C₆H₂F₄ (C2/c)
functional: r²SCAN+rVV10
electrons per atom (filled shells, C 2p): 2.5
band centre from the valence band top (filled shells, C 2p): -5.43 eV
electrons per atom (filled shells, H 1s): 0.7
band centre from the valence band top (filled shells, H 1s): -5.94 eV
electrons per atom (filled shells, F 2p): 5.3
band centre from the valence band top (filled shells, F 2p): -6.16 eV

AgPS4 (P-1)
functional: r²SCAN+rVV10
electrons per atom (filled shells, Ag 4d): 9.4
band centre from the valence band top (filled shells, Ag 4d): -4.84 eV
electrons per atom (filled shells, P 3p): 2.8
electrons per atom (filled shells, S 3p): 4.5
band centre from the valence band top (filled shells, S 3p): -2.71 eV

ZrPtCuZn (F-43m)
functional: r2SCAN
interband ε2 (0.5 eV): 52
interband ε2 (0.75 eV): 35
interband ε2 (1 eV): 25
interband ε2 (1.25 eV): 27
interband ε2 (1.5 eV): 19
interband ε2 (2 eV): 7.6

intermetallic WMo₂Fe (Cmmm)
functional: r2SCAN
remark: metallic, and in good metals electrons carry most of the heat
bulk over shear modulus: 2.09
longitudinal sound speed: 5.78 km/s
transverse sound speed: 3.12 km/s
mean sound speed: 3.48 km/s
Debye temperature: 422 K
minimum lattice thermal conductivity: 1.1 W/(m K)

YNi₃ZnB (yttrium nickel zinc boride) (P6/mmm)
functional: r2SCAN
formation energy: -0.53 eV per atom

intermetallic CaIn₃Bi₂ (C2/c)
functional: r²SCAN+rVV10
interband ε2 (0.5 eV): 97
interband ε2 (0.75 eV): 88
interband ε2 (1 eV): 77
interband ε2 (1.25 eV): 61
interband ε2 (1.5 eV): 47
interband ε2 (2 eV): 26

Ca8Mg2Au (C2/m)
functional: r2SCAN
states at Fermi level with spin-orbit coupling: 1.06 per eV per atom

L12 PdCu₃ (Pm-3m)
functional: r2SCAN
reflectance (450 nm): 54 %
reflectance (550 nm): 63 %
reflectance (633 nm): 67 %
reflectance (650 nm): 67 %

In3Ga2Bi2 (C2/m)
functional: r²SCAN+rVV10
nearest neighbours (Ga–Ga): 2.51 Å
nearest neighbours (In–Ga): 2.75 Å
nearest neighbours (Ga–Bi): 2.95 Å

InNb₂F₁₁ (indium niobium fluoride) (Ibam)
functional: r2SCAN
mean Bader basin volume (In): 28.7 Å³
mean Bader basin volume (Nb): 8.8 Å³
mean Bader basin volume (F): 15.2 Å³

Hf₃SnO₈ (hafnium tin oxide) (P2)
functional: r2SCAN
bulk modulus: 191 GPa

intermetallic Nb₃Co₈Zn (R3m)
functional: r2SCAN
magnetisation: 0.95 T
spin polarisation at Fermi level: -28 %